DFT results

RPBE on rescaled r2SCAN geometries run on cubic PtAl in P213, freestanding (100) thin film (t = 0.73 nm), 6 atomic layers, both faces Al/Pt-terminated and cut 0.92 Å above the next Al/Pt layer, with 4.2 O atoms/nm² adsorbed in an ordered layer on the top face, 300 K, current along the more conductive in-plane <100> axis (remark: not checked against measurements) finished: ballistic conductance per unit width at E − EF = -0.2 eV = 3.11 G₀/nm, ballistic conductance per unit width at E − EF = -0.1 eV = 3.15 G₀/nm, ballistic conductance per unit width at E − EF = +0.1 eV = 2.57 G₀/nm, ballistic conductance per unit width at E − EF = +0.2 eV = 1.78 G₀/nm
PBEsol on rescaled r2SCAN geometries run on trigonal Cu2Al3 in P-3m1, freestanding (10-10) thin film (t = 0.43 nm), 4 atomic layers, both faces Al-terminated, 300 K, current along [0001] (remark: not checked against measurements) finished: ballistic Landauer conductance per width = 4.41 G₀/nm, Sharvin conductance per unit area = 0.803 ×10¹⁵ S/m², ballistic conductance per unit area relative to bulk = 1.40, conductivity normalised by its bulk value at the same constant τ = 1.48